Computed values

formula & space group & system & method & mean mobility of electrons over crystal directions at 300 K [cm²/Vs] & average electron mobility in the strained plane at 300 K [cm²/Vs] & μ$_{e}$ at 300 K (⊥ strained plane) [cm²/Vs] \\
\hline
MgZn$_{2}$N$_{2}$ & No. 164 & (0001) plane strained biaxially by -1% & PBEsol on HSE06 bands + SOC & 751.0 & 711.0 & 831.1 \\